{"compound": "hydroxylated α-cristobalite SiO2(101) (single silanols, 4.9 OH/nm²)", "system": "band of the bend of OH bonded to Si (mixed with the Si-O stretch of OH bonded to Si; one mode per cell) at the reacting site after the step O-H* + Hf(MeCp)2Me(OMe) → O-Hf(MeCp)2Me* + MeOH, 1.6 nm² supercell", "method": "DFT (PBEsol)", "remark": "not checked against measurements; the product may have lower forms", "IR band intensity per simulation cell (electric field along the surface normal) [km/mol]": 44}
{"compound": "monoclinic HfO2", "system": "Sc substitutional on Hf neighboring a W substitutional on Hf, charge 0, spin 1/2, about C1 symmetry, nucleus: O with 1 W at 1.92 Å and 2 Hf at 2.15 to 2.18 Å, 1.92 Å from the atom with the most spin", "method": "DD-PBE0 on HSE06 geometries", "isotropic hyperfine interaction with the oxygen-17 nucleus [MHz]": 3.37, "¹⁷O anisotropic HFCC A_aniso (A∥ = A_iso + 2A_aniso) [MHz]": -5.70, "spin-up minus spin-down electron count in the atom's Voronoi cell [electrons]": 0.031}